orthorhombic RaCuCmS3 (Cmcm) by r2SCAN+rVV10 → net moment 0.00 μB per formula unit
tetragonal CmSi2 (I41/amd) by DFT (r2SCAN) → net moment 0.00 μB per formula unit
monoclinic NiCm2SnO6 (P21/c) by r2SCAN+U → net moment 0.00 μB per formula unit
rhombohedral SrCrCmZrO6 (R3m) by r2SCAN+U → net moment 0.00 μB per formula unit
orthorhombic CsCuCmS3 (Cmcm) by r2SCAN+rVV10 → net moment 6 μB per formula unit, magnetisation 0.44 T, spin polarisation at Fermi level 100 %
monoclinic Cm5Nb2O12 (C2/m) by DFT (r2SCAN) → net moment 0.00 μB per formula unit
RaFe2CmO5 (P4/mmm) by r2SCAN+U → net moment 0.00 μB per formula unit
CmTaO4 (C2/c) by DFT (r2SCAN) → net moment 0.00 μB per formula unit
orthorhombic LiAuCm4O8 (Cmmm) by DFT (r2SCAN) → net moment 0.00 μB per formula unit
orthorhombic LuCmTe3 (Cmcm) by r2SCAN+rVV10 → net moment 0.00 μB per formula unit
tetragonal YCmV2O8 (I-4m2) by DFT (r2SCAN) → net moment 7 μB per formula unit, magnetisation 0.49 T
hexagonal MnAlCm3S7 (P63) by DFT (r2SCAN) → net moment 0.00 μB per formula unit
orthorhombic K3CmO3 (Imma) by DFT (r2SCAN) → net moment 0.00 μB per formula unit
monoclinic Ag3CmF7 (Cm) by DFT (r2SCAN) → net moment 6 μB per formula unit, magnetisation 0.40 T, spin polarisation at Fermi level 100 %
orthorhombic FrZnCmSe3 (Cmcm) by r2SCAN+rVV10 → net moment 0.00 μB per formula unit
Cm3AsS5Cl2 (Cc) by DFT (r2SCAN) → net moment 7 μB per formula unit, magnetisation 0.32 T